{"formula": "O vacancy with 2 N in place of 2 O beside it near the interface of amorphous HfO2 on amorphous In2O3", "case": "0.0 Å into the amorphous HfO2 from interface 1", "xc": "DFT-HSE06", "remark": "one site in one model; a lower state of another sort isn't counted; a lower structure may be missing; involves a charge at which two N have bonded as N2 or its anion; the defect moves or rebonds away from this site; an unsure charge correction; its depth differs with its charge; not checked against measurements", "passivation reaction energy (negative if exothermic) exchanging atoms with N2 molecules and O2 molecules (Fermi level at mid-gap of amorphous In2O3) [eV]": 3.57}
{"formula": "reaction Hf(N(CH3)2)Cp(NH)* → HfCp(NH)* + N(CH3)2* on Hf/N-terminated HfN(100)", "xc": "rev-vdW-DF2", "Hf-N distance in the transition state (breaking bond) [Å]": 3.47, "magnitude of the transition state's imaginary frequency (rigid slab) [cm-1]": 154, "net Bader charge on the adsorbate in the transition state [e]": -0.96, "zero-point correction to the forward barrier [eV]": -0.06}
{"formula": "bare GaN(10-10)", "case": "N atom (bonded to 2 C, and to Ga of the surface) of intact adsorbed pyridine, coverage 1.01 per nm²", "xc": "r2SCAN ΔSCF on r2SCAN+rVV10 geometries", "remark": "not checked against measurements; less sure, as electrons probably drifted into a level that the hole pulls down", "core-level N 1s binding-energy shift (relative to N bonded to 2 C in gaseous pyridine) [eV]": 0.95, "final-state (screening) part of the N 1s shift (relative to N bonded to 2 C in gaseous pyridine) [eV]": -1.77}
{"formula": "low-cristobalite SiO2(101) covered with OCH3 at an areal density of 4.9 nm⁻²", "case": "surface C atom (bonded to 3 H, and to N of the adsorbate; 0.5 Å above the adsorbate-free surface's top heavy atom) beside reacted aniline (split into C7H9N (with CH3 from the slab, with no bond to the surface) and H (on O)), coverage 0.61 per nm²", "xc": "r2SCAN+rVV10", "remark": "other products may be lower", "shortest bond length C-H [Å]": 1.09, "longest bond length C-H [Å]": 1.10, "bond length C-N (to the adsorbate) [Å]": 1.46}
{"formula": "inward diffusion of H at the Si-terminated (10-11) facet of the hexagonal phase of MoSi2", "case": "the most weakly bound atom of an adsorbed layer of 9.8 H atoms/nm² (7 per cell), with the others left on the surface, from its most stable site up to 2.15 Å deep to that 2.15 to 4.3 Å deep", "xc": "BEEF-vdW on rescaled rev-vdW-DF2 geometries", "remark": "not checked against measurements", "overall barrier (without zero-point energy) [eV]": 0.55}
{"formula": "NiF2(110) facet", "case": "reaction Ni* + 2 F* + 2 SiH4(g) → Ni vacancy + NiH2(g) + 2 SiH3F(g) at a top Ni atom (originally bonded to 5 F), 1.20 nm² cell", "xc": "rev-vdW-DF2//r2SCAN+rVV10", "remark": "r2SCAN+rVV10 missed its lab check on which materials etch; another spin state is close in energy; its electronic state is in doubt", "overall reaction energy per atom removed [eV]": 3.78}
{"formula": "2H-molybdenum(IV) sulfide", "case": "H_i-Cl_S, 2H polytype, at the measured lattice, charge -1, Cs symmetry, local vibrational mode: the 2nd highest of 4", "xc": "DFT-r2SCAN", "share of the mode's kinetic energy (on the defect's H)": 0.99, "angle of the motion from the c axis (for the defect's H) [degrees]": 20}
{"formula": "2H-tungsten(IV) selenide", "case": "Ta_W-Cl_Se, 2H polytype, at the measured lattice, charge 0, atom: Ta with 1 Cl at 2.50 Å and 5 Se at 2.54 to 2.56 Å, part of the defect", "xc": "r2SCAN ΔSCF", "remark": "such values missed their lab check, which had only other elements; the frozen core may make Ta's shifts 10 to 20% too large", "core-level Ta 4f binding-energy shift (relative to Ta on W's site at charge -1) [eV]": 0.67, "initial-state part of the Ta 4f shift (relative to Ta on W's site at charge -1) [eV]": 0.68, "final-state (screening) part of the Ta 4f shift (relative to Ta on W's site at charge -1) [eV]": -0.01}